DFT results

When TiPdAu in I4mm is calculated with DFT-LDA, the N(E) within ~0.2 eV of E_F is 0.539 states/eV per atom and the Fermi-surface average of v_F is 3.550 10⁵ m/s.

When 6R-tantalum diselenide in R3m is calculated with r2SCAN+D3(BJ)-ATM, the N(E) within ~0.2 eV of E_F is 0.604 states/eV per atom.

We ran DFT (PBEsol) on ordered Mg0.5Hg0.5S0.75Se0.25 in R-3m and found that its N(E) within ~0.2 eV of E_F is 0.214 states/eV per atom.

When Rh3Au in Cmmm (on the lattice of Pt3Au) is calculated with r2SCAN-L, the N(E) within ~0.2 eV of E_F is 1.985 states/eV per atom and the Fermi-surface average of v_F is 2.717 10⁵ m/s.